Computed values

| Compound | Space group | System | lab value | Functional | Ionization potential [eV] |
|---|---|---|---|---|---|
| h-MgO | P63/mmc | (0001) surface | MgO (Fm-3m): ionisation energy = 9.1 eV (UPS) | r2SCAN | 5.72 |